Computed values

Tb2Sc3Si4 [P21/c] by DFT (r2SCAN) -> bulk modulus B0 94 GPa
Au2BaZn2(103) surface [P4/nmm, no. 129] by r2SCAN+rVV10 -> surface energy σ 0.88 J/m2